Calculated properties

When a two-dimensional structure of Nb3Se4 is calculated with WC, the energy of formation is -0.60 eV/atom. When TiTaC2 [Imma] is calculated with RPBE (remark: doubtful: it includes the strain energy of another functional's geometry), the energy of formation is -0.84 eV/atom. When LuInScAlO6 [R3] is calculated with DFT-PBEsol, the energy of formation is -2.94 eV/atom. We ran DFT-PBEsol on Cr2OSe [R-3m] (remark: not the ground state) and found that its energy of formation is -0.50 eV/atom. We ran vdW-DF2 on PbPSe3 [P21/c] and found that its energy of formation is -0.36 eV/atom. We ran MACE-MPA-0 (machine-learned potential) on Ag2PbO2 [C2/c] and found that its energy of formation is -0.65 eV/atom. We ran MACE-MPA-0 (machine-learned potential) on fluorite-type ScH2 [Fm-3m] and found that its energy of formation is -0.74 eV/atom. As measured, it has a formation enthalpy of -48 kcal/mol (from dissociation pressures). When wurtzite Si0.5Ge0.5 [P63mc] is calculated with DFT-PBE, the energy of formation is 0.04 eV/atom. We ran DFT-PBEsol on LaScTa2O8 [P2] and found that its energy of formation is -3.26 eV/atom. When Hf2ZrTiO8 [I-42m] is calculated with rSCAN (remark: doubtful: it includes the strain energy of another functional's geometry), the energy of formation is -3.66 eV/atom. When MoSTe [R3m] is calculated with DFT (LDA) (remark: doubtful: it includes the strain energy of another functional's geometry), the energy of formation is -0.65 eV/atom. We ran DFT-PBE on ZnInGe [F-43m] and found that its energy of formation is 0.18 eV/atom.